Compound, Method, d_min(adatom–Ir) at the saddle point of the lowest-energy hopping path [Å], "Δz from the clean surface's topmost atom, at the saddle point of the hop with the lowest activation energy [Å]", QTAIM (Bader) charge at the saddle point of the lowest-barrier hop [e], Magnitude of the adatom's Hirshfeld spin moment at the transition state of the lowest-barrier hop [μB]
"Co/Ir(111) (single adatom, 1.5% biaxial compression)", r2SCAN+rVV10, 2.39, 1.97, 0.50, 2.24